Si on Zr's site in amorphous Zr41Si11N48 (mean over sites) was studied in r2SCAN (remark: not checked against measurements; a learned potential made the glass; some hops differ from the host atom's; sites were chosen for an easy hop of the host's atom), where its impurity–vacancy binding energy with a neighboring V_Zr (positive values mean attraction) equals 0.16 eV and its vacancy-hop activation energy relative to Zr self-diffusion (migration barrier difference minus binding energy) equals -0.70 eV.

Y on Zr's site in amorphous Zr41Si11N48 (mean over sites) was studied in r2SCAN (remark: not checked against measurements; a learned potential made the glass; some hops don't start from their lowest state; some hops differ from the host atom's; sites were chosen for an easy hop of the host's atom), where its impurity–vacancy binding energy with a neighboring V_Zr (positive values mean attraction) equals 0.09 eV and its vacancy-hop activation energy relative to Zr self-diffusion (migration barrier difference minus binding energy) equals -0.63 eV.

Re-for-Zr substitution in amorphous ZrB2 (mean over sites) was studied in RPBE on r2SCAN geometries (remark: not checked against measurements; a learned potential made the glass; sites were chosen for an easy hop of the host's atom), where its impurity–vacancy binding energy with a neighboring V_Zr (positive values mean attraction) equals 0.11 eV.